At the r²SCAN level, Sn at the Σ19 (116)[1-10] symmetric tilt grain boundary in bcc Mo (substituting for Mo, 3.27 solute atoms per nm²) (remark: the solute changed the boundary's structure) shows a minimum Sn–Mo separation of 2.72 Å, a net atomic charge of the Sn solute from Bader analysis of -0.19 e and an expansion normal to the boundary relative to the clean boundary of 0.10 Å.